First-principles data

Q: What does r²SCAN give for Ca4RhPt (C2/c)?
A: The Drude plasma frequency is 2.74 eV, the RMS Fermi velocity is 4.13 ×10⁵ m/s, the bulk resistivity × electron mean free path is 28.6 ×10⁻¹⁶ Ω m², the lowest plasma frequency ω_p is 2.25 eV, the maximum plasma energy ħω_p is 3.34 eV and the product of resistivity and electron mean free path along the most favourable axis is 20.4 ×10⁻¹⁶ Ω m².

Q: What does r²SCAN give for Fe3GaN (R-3m)?
A: The Drude plasma frequency is 1.44 eV, the RMS Fermi velocity is 2.38 ×10⁵ m/s, the bulk resistivity × electron mean free path is 60.9 ×10⁻¹⁶ Ω m², the lowest plasma frequency ω_p is 0.77 eV, the maximum plasma energy ħω_p is 1.67 eV and the product of resistivity and electron mean free path along the most favourable axis is 46.1 ×10⁻¹⁶ Ω m².

Q: What does r²SCAN give for D03 TaW3?
A: The Drude plasma frequency is 6.94 eV, the RMS Fermi velocity is 8.44 ×10⁵ m/s and the bulk resistivity × electron mean free path is 9.80 ×10⁻¹⁶ Ω m².

Q: What does r²SCAN give for SrCu6Zn6 (Immm)?
A: The Drude plasma frequency is 5.43 eV, the RMS Fermi velocity is 7.16 ×10⁵ m/s, the bulk resistivity × electron mean free path is 12.9 ×10⁻¹⁶ Ω m², the lowest plasma frequency ω_p is 5.02 eV, the maximum plasma energy ħω_p is 6.11 eV and the product of resistivity and electron mean free path along the most favourable axis is 10.7 ×10⁻¹⁶ Ω m².

Task: estimate the r2SCAN+rVV10 result for TiTe2 (R-3m).
Answer: Drude plasma frequency 2.51 eV, RMS Fermi velocity 4.14 ×10⁵ m/s, bulk resistivity × electron mean free path 35.9 ×10⁻¹⁶ Ω m², lowest plasma frequency ω_p 0.67 eV, maximum plasma energy ħω_p 3.04 eV and product of resistivity and electron mean free path along the most favourable axis 25.0 ×10⁻¹⁶ Ω m²

Q: What does r²SCAN give for La2Pt4SnSb3 (P-4m2)?
A: The Drude plasma frequency is 3.96 eV, the RMS Fermi velocity is 5.68 ×10⁵ m/s, the bulk resistivity × electron mean free path is 19.6 ×10⁻¹⁶ Ω m², the lowest plasma frequency ω_p is 2.88 eV, the maximum plasma energy ħω_p is 4.40 eV and the product of resistivity and electron mean free path along the most favourable axis is 16.5 ×10⁻¹⁶ Ω m².

Task: estimate the r²SCAN result for CeCu2Zn3 (P6/mmm).
Answer: Drude plasma frequency 4.21 eV, RMS Fermi velocity 4.30 ×10⁵ m/s, bulk resistivity × electron mean free path 13.2 ×10⁻¹⁶ Ω m², lowest plasma frequency ω_p 4.05 eV, maximum plasma energy ħω_p 4.53 eV and product of resistivity and electron mean free path along the most favourable axis 12.2 ×10⁻¹⁶ Ω m²

Task: estimate the r²SCAN result for Au5Zn (P4/mmm).
Answer: Drude plasma frequency 7.98 eV, RMS Fermi velocity 12.5 ×10⁵ m/s, bulk resistivity × electron mean free path 9.95 ×10⁻¹⁶ Ω m², lowest plasma frequency ω_p 7.95 eV, maximum plasma energy ħω_p 8.03 eV and product of resistivity and electron mean free path along the most favourable axis 9.69 ×10⁻¹⁶ Ω m²

Task: estimate the r²SCAN result for Li2Mg2NiPtIn2 (P-4m2).
Answer: Drude plasma frequency 6.67 eV, RMS Fermi velocity 9.00 ×10⁵ m/s, bulk resistivity × electron mean free path 10.3 ×10⁻¹⁶ Ω m², lowest plasma frequency ω_p 6.34 eV, maximum plasma energy ħω_p 6.83 eV and product of resistivity and electron mean free path along the most favourable axis 9.82 ×10⁻¹⁶ Ω m²

Q: What does r²SCAN give for La2Pd4CuSb3 (P-4m2)?
A: The Drude plasma frequency is 3.48 eV, the RMS Fermi velocity is 5.45 ×10⁵ m/s, the bulk resistivity × electron mean free path is 23.1 ×10⁻¹⁶ Ω m², the lowest plasma frequency ω_p is 2.05 eV, the maximum plasma energy ħω_p is 4.00 eV and the product of resistivity and electron mean free path along the most favourable axis is 17.6 ×10⁻¹⁶ Ω m².

Q: What does r²SCAN give for BaAu3Ge (P4/nmm)?
A: The Drude plasma frequency is 4.55 eV, the RMS Fermi velocity is 6.01 ×10⁵ m/s, the bulk resistivity × electron mean free path is 17.1 ×10⁻¹⁶ Ω m², the lowest plasma frequency ω_p is 3.88 eV, the maximum plasma energy ħω_p is 5.66 eV and the product of resistivity and electron mean free path along the most favourable axis is 12.1 ×10⁻¹⁶ Ω m².

Q: What does r²SCAN give for Zr4Zn2S (C2/m)?
A: The Drude plasma frequency is 3.04 eV, the RMS Fermi velocity is 2.76 ×10⁵ m/s, the bulk resistivity × electron mean free path is 15.8 ×10⁻¹⁶ Ω m², the lowest plasma frequency ω_p is 2.62 eV, the maximum plasma energy ħω_p is 3.50 eV and the product of resistivity and electron mean free path along the most favourable axis is 12.4 ×10⁻¹⁶ Ω m².

Task: estimate the r2SCAN+U result for CsCr2TiO8 (C2/m).
Answer: Drude plasma frequency 1.20 eV, RMS Fermi velocity 2.52 ×10⁵ m/s, bulk resistivity × electron mean free path 89.0 ×10⁻¹⁶ Ω m², lowest plasma frequency ω_p 0.13 eV, maximum plasma energy ħω_p 1.59 eV and product of resistivity and electron mean free path along the most favourable axis 49.0 ×10⁻¹⁶ Ω m²

Task: estimate the r2SCAN+rVV10 result for La12Co5Ir (C2/m).
Answer: Drude plasma frequency 2.69 eV, RMS Fermi velocity 2.90 ×10⁵ m/s, bulk resistivity × electron mean free path 21.6 ×10⁻¹⁶ Ω m², lowest plasma frequency ω_p 2.15 eV, maximum plasma energy ħω_p 2.93 eV and product of resistivity and electron mean free path along the most favourable axis 18.3 ×10⁻¹⁶ Ω m²

Task: estimate the r²SCAN result for Sr2Co5B4 (Fmmm).
Answer: Drude plasma frequency 2.54 eV, RMS Fermi velocity 2.59 ×10⁵ m/s, bulk resistivity × electron mean free path 22.3 ×10⁻¹⁶ Ω m², lowest plasma frequency ω_p 2.29 eV, maximum plasma energy ħω_p 2.94 eV and product of resistivity and electron mean free path along the most favourable axis 16.8 ×10⁻¹⁶ Ω m²

Q: What does r²SCAN give for V2RhPt5 (Pbam)?
A: The Drude plasma frequency is 3.79 eV, the RMS Fermi velocity is 2.96 ×10⁵ m/s, the bulk resistivity × electron mean free path is 11.8 ×10⁻¹⁶ Ω m², the lowest plasma frequency ω_p is 3.64 eV, the maximum plasma energy ħω_p is 3.95 eV and the product of resistivity and electron mean free path along the most favourable axis is 10.8 ×10⁻¹⁶ Ω m².